Calculated properties

crystal & space group & case & functional & result \\
\hline
ZnGa₂GeO₆ & R3 & - & MN15-L & electron effective mass 0.24 electron masses \\
Mo₂SSe₂Te & Pm & (001) in-plane biaxial strain of +2% & MVS & calculated smallest direct gap 1.214 eV \\